Calculated properties

According to G0W0@ωB97X-D3(BJ)//ωB97X-D3(BJ), gaseous NMe3 (name: trimethylamine) has a binding energy of the occupied level numbered 7 from the HOMO, degenerate sets counted once of 19.8 eV. At the G0W0@ωB97X-D3(BJ)//ωB97X-D3(BJ) level, gaseous MnCp(CO)2(NCMe) (name: (acetonitrile)dicarbonyl(cyclopentadienyl)manganese) (remark: not checked against measurements) shows a binding energy of the occupied level numbered 7 from the HOMO, degenerate sets counted once of 12.9 eV, a binding energy of the occupied level numbered 8 from the HOMO, degenerate sets counted once of 13.2 eV, a binding energy of the occupied level numbered 9 from the HOMO, degenerate sets counted once of 13.3 eV, a binding energy of the occupied level numbered 10 from the HOMO, degenerate sets counted once of 13.6 eV, a binding energy of the occupied level numbered 11 from the HOMO, degenerate sets counted once of 13.7 eV and a binding energy of the occupied level numbered 12 from the HOMO, degenerate sets counted once of 14.2 eV. According to G0W0@ωB97X-D3(BJ)//ωB97X-D3(BJ), gaseous MoF5(SMe) (name: pentafluoro(methanethiolato)molybdenum) (remark: not checked against measurements) has a binding energy of the occupied level numbered 7 from the HOMO, degenerate sets counted once of 15.0 eV, a binding energy of the occupied level numbered 8 from the HOMO, degenerate sets counted once of 15.1 eV, a binding energy of the occupied level numbered 9 from the HOMO, degenerate sets counted once of 15.5 eV, a binding energy of the occupied level numbered 10 from the HOMO, degenerate sets counted once of 15.6 eV, a binding energy of the occupied level numbered 11 from the HOMO, degenerate sets counted once of 15.8 eV and a binding energy of the occupied level numbered 12 from the HOMO, degenerate sets counted once of 16.0 eV. According to G0W0@ωB97X-D3(BJ)//ωB97X-D3(BJ), gaseous ZrCl(NH2) (name: amidochlorozirconium) (remark: not checked against measurements; a ground state's spin is unsure) has a binding energy of the occupied level numbered 7 from the HOMO, degenerate sets counted once of 16.4 eV, a binding energy of the occupied level numbered 8 from the HOMO, degenerate sets counted once of 23.7 eV, a binding energy of the occupied level numbered 9 from the HOMO, degenerate sets counted once of 25.9 eV, a binding energy of the occupied level numbered 10 from the HOMO, degenerate sets counted once of 36.3 eV and a binding energy of the occupied level numbered 11 from the HOMO, degenerate sets counted once of 37.3 eV. At the G0W0@ωB97X-D3(BJ)//ωB97X-D3(BJ) level, gaseous PMe2(OiPr) (name: isopropoxydimethylphosphine) shows a binding energy of the occupied level numbered 7 from the HOMO, degenerate sets counted once of 13.4 eV, a binding energy of the occupied level numbered 8 from the HOMO, degenerate sets counted once of 14.0 eV, a binding energy of the occupied level numbered 9 from the HOMO, degenerate sets counted once of 14.7 eV, a binding energy of the occupied level numbered 10 from the HOMO, degenerate sets counted once of 15.2 eV, a binding energy of the occupied level numbered 11 from the HOMO, degenerate sets counted once of 15.6 eV and a binding energy of the occupied level numbered 12 from the HOMO, degenerate sets counted once of 16.0 eV. According to G0W0@ωB97X-D3(BJ)//ωB97X-D3(BJ), gaseous W(OH)4 (name: tetrahydroxotungsten) (remark: not checked against measurements) has a binding energy of the occupied level numbered 7 from the HOMO, degenerate sets counted once of 14.2 eV, a binding energy of the occupied level numbered 8 from the HOMO, degenerate sets counted once of 16.2 eV, a binding energy of the occupied level numbered 9 from the HOMO, degenerate sets counted once of 16.6 eV, a binding energy of the occupied level numbered 10 from the HOMO, degenerate sets counted once of 18.2 eV, a binding energy of the occupied level numbered 11 from the HOMO, degenerate sets counted once of 30.4 eV and a binding energy of the occupied level numbered 12 from the HOMO, degenerate sets counted once of 30.9 eV. At the G0W0@ωB97X-D3(BJ)//ωB97X-D3(BJ) level, gaseous BMeI2 (name: diiodo(methyl)borane) shows a binding energy of the occupied level numbered 7 from the HOMO, degenerate sets counted once of 14.9 eV and a binding energy of the occupied level numbered 8 from the HOMO, degenerate sets counted once of 15.7 eV. At the G0W0@ωB97X-D3(BJ)//ωB97X-D3(BJ) level, gaseous RuBr4 (name: ruthenium tetrabromide) (remark: not checked against measurements) shows a binding energy of the occupied level numbered 7 from the HOMO, degenerate sets counted once of 24.3 eV and a binding energy of the occupied level numbered 8 from the HOMO, degenerate sets counted once of 24.5 eV. At the G0W0@ωB97X-D3(BJ)//ωB97X-D3(BJ) level, gaseous TaCl(OH) (name: chloro(hydroxo)tantalum) (remark: not checked against measurements; a ground state's spin is unsure) shows a binding energy of the occupied level numbered 7 from the HOMO, degenerate sets counted once of 24.2 eV and a binding energy of the occupied level numbered 8 from the HOMO, degenerate sets counted once of 30.9 eV. According to G0W0@ωB97X-D3(BJ)//ωB97X-D3(BJ), gaseous WOF4(OMe2) (name: (dimethyl ether)tetrafluorooxotungsten) (remark: not checked against measurements) has a binding energy of the occupied level numbered 7 from the HOMO, degenerate sets counted once of 14.9 eV, a binding energy of the occupied level numbered 8 from the HOMO, degenerate sets counted once of 15.0 eV, a binding energy of the occupied level numbered 9 from the HOMO, degenerate sets counted once of 15.2 eV, a binding energy of the occupied level numbered 10 from the HOMO, degenerate sets counted once of 15.4 eV, a binding energy of the occupied level numbered 11 from the HOMO, degenerate sets counted once of 15.5 eV and a binding energy of the occupied level numbered 12 from the HOMO, degenerate sets counted once of 16.6 eV. According to G0W0@ωB97X-D3(BJ)//ωB97X-D3(BJ), gaseous Ta(NEt)H3 (name: (ethylimido)trihydridotantalum) (remark: not checked against measurements) has a binding energy of the occupied level numbered 7 from the HOMO, degenerate sets counted once of 15.3 eV, a binding energy of the occupied level numbered 8 from the HOMO, degenerate sets counted once of 16.0 eV, a binding energy of the occupied level numbered 9 from the HOMO, degenerate sets counted once of 19.6 eV, a binding energy of the occupied level numbered 10 from the HOMO, degenerate sets counted once of 22.9 eV and a binding energy of the occupied level numbered 11 from the HOMO, degenerate sets counted once of 26.3 eV. According to G0W0@ωB97X-D3(BJ)//ωB97X-D3(BJ), gaseous SnHEt2 (name: diethylhydridotin) (remark: not checked against measurements) has a binding energy of the occupied level numbered 7 from the HOMO, degenerate sets counted once of 13.0 eV, a binding energy of the occupied level numbered 8 from the HOMO, degenerate sets counted once of 13.8 eV, a binding energy of the occupied level numbered 9 from the HOMO, degenerate sets counted once of 14.1 eV, a binding energy of the occupied level numbered 10 from the HOMO, degenerate sets counted once of 14.4 eV, a binding energy of the occupied level numbered 11 from the HOMO, degenerate sets counted once of 15.2 eV and a binding energy of the occupied level numbered 12 from the HOMO, degenerate sets counted once of 15.5 eV.